Compound  Space group  Case  observed  Theory  Remark  Result
Sr3Ti2PbO9  P-3m1  -  -  r2SCAN meta-GGA  -  density 6.088 g/cc; average nearest-neighbor distance 2.123 Å; cell parameter a 5.659 Å; c-axis lattice parameter 6.982 Å; average distance from the Pb site to its 6 nearest neighbors 2.112 Å
Fr2Ga2P2O  C2/m  -  -  DFT (PBEsol)  -  orientationally averaged effective hole mass (harmonic average) 1.805 m_0; Hill shear modulus 22.03 GPa; E_Hill 53.86 GPa; Voigt-Reuss-Hill Poisson ratio ν_VRH 0.222; polycrystalline longitudinal sound velocity 3.137 km/s
Sr3SeTe2  P-3m1  -  -  DFT (PBEsol)  -  mean atomic volume 33.8 A^3/atom
In2SnGeSe4  P2/m  -  -  r2SCAN meta-GGA  -  ΔE_f -0.38 eV/atom
Al2PAsO8  Cmmm  +3.6% shear strain between [001] and [100]  -  DD-r²SCANH  -  calculated band gap 5.72 eV
NaZnAs  P-6m2  -  -  DFT (PBEsol)  doubtful: the gap is so narrow that the bands may be crossed or inverted  calculated smallest valence-to-conduction band gap at the same k-point 0.302 eV
Mn3Pd  Pm-3m  -  -  HISS  -  average DOS within approximately ±0.2 eV of the Fermi level 0.339 states/eV per atom; spin polarization near the Fermi level -44.55 %; maximum local spin moment 3.937 μB
W2GeSi3  P4mm  -  -  r2SCAN meta-GGA  -  ΔE_f -0.19 eV/atom
ZrS2  P63mc  -  ZrS2 (C6 (CdI2 type), P-3m1): density = 3.87 g/cm³ (298 K)  HSE06+D3  -  cell parameter a 3.663 Å; c-axis lattice parameter 12.12 Å; density 3.665 g/cc; average nearest-neighbor distance 2.556 Å; shortest center-to-vertex distance in the S coordination polyhedron 2.556 Å; largest S–ligand distance in the first coordination shell 2.556 Å
La3CuN3  P4/mmm  -  -  PET-OMat-S (machine-learned potential)  -  Hill shear modulus 55.02 GPa; E_Hill 141.4 GPa; elastic constant C11 179.9 GPa; elastic constant C12 77.36 GPa; elastic constant C13 64.15 GPa; elastic constant C33 219.2 GPa
zinc diarsenide  I4122  -  -  DFT (PBEsol)  -  lowest optical phonon frequency at Γ (imaginary shown as negative) 67.04 cm-1; average κ_L at room temperature 4.115 W m-1 K-1; κ_ph(300 K) perpendicular to the c axis 3.252 W m-1 K-1; lattice thermal conductivity κ_L along c at room temperature 5.841 W m-1 K-1; average lattice thermal conductivity of the isotopically pure crystal at room temperature 4.145 W m-1 K-1
21R-carborundum  -  -  band gap = 2.86 eV (21R, exciton energy gap, at 4.2 or 6 K)  DFT-LDA  -  calculated band gap 1.81 eV
NbAg4  I4/m  biaxially strained by -3% in the (001) plane, cell otherwise fixed  -  r2SCAN meta-GGA  without LO-TO splitting  highest optical phonon frequency at Γ 208 cm-1
BaMg3La2  P4/mmm  -  -  PET-OMAD-S (machine-learned potential)  -  mean atomic volume 32.7 A^3/atom
KSr2NSe  P4/mmm  -  -  PET-OMAD-S (machine-learned potential)  -  bulk modulus B_0 38 GPa
CaAuAgIn  F-43m  -  -  optB86b-vdW  -  average DOS within approximately ±0.2 eV of the Fermi level 0.409 states/eV per atom; average Fermi velocity 8.689 10⁵ m/s
Be2Sn2P3As  C2  +2.4% (001) biaxial strain  -  DFT (PBEsol)  -  lowest optical phonon frequency at Γ (imaginary shown as negative) 92.47 cm-1
CsTlO2  R-3m  -0.75% biaxial strain in the (0001) plane  -  r2SCAN meta-GGA  -  E_strain 1.186 meV per atom; average in-plane stress (tensile positive) -1.401 GPa
MgIrZn2  I4/mmm  -  -  optB86b-vdW  -  calculated band gap 0.00 eV
K2LuInO4  P2/m  -  -  DFT (PBEsol)  without LO-TO splitting  highest optical phonon frequency at Γ 504 cm-1
AlZrCN  R3m  -  -  HSE06 hybrid DFT  -  mean atomic volume 10.9 A^3/atom
Ag2CaSiTe4  I-42m  -  -  DFT (PBEsol)  -  ΔE_f -0.37 eV/atom
Y2GaSi2  Immm  -  -  optB88-vdW  -  ΔE_f -0.70 eV/atom
YCuSnSeS2  Cc  -  -  DFT (PBEsol)  -  bulk modulus B_0 42 GPa